{"formula": "ordered Hf0.5Ti0.5S2", "sg": "P2/m, #10", "xc": "PBE+D3(BJ)", "remark": "doubtful: the gap is so narrow that the bands may be crossed or inverted", "computed min. direct gap [eV]": 0.304}
{"formula": "ordered Hg0.5Zn0.5O", "sg": "P3m1, #156", "case": "(11-20)-oriented surface, 5.0 Å thick film", "xc": "PBE+D3", "VBM depth below vacuum [eV]": 5.75}
{"formula": "corundum-type In2O3", "case": "(0001)-oriented surface, 4.9 Å thick film", "xc": "GGA-PBEsol", "computed E_g [eV]": 1.23, "experimental value": "bulk In2O3 (corundum type, R-3c): band gap = 3.0 eV (approximate)"}
{"formula": "InAl2N3", "sg": "P3m1", "case": "(11-20) surface, 9.8 Å film", "xc": "HSE06@PBE", "VBM depth below vacuum [eV]": 6.02}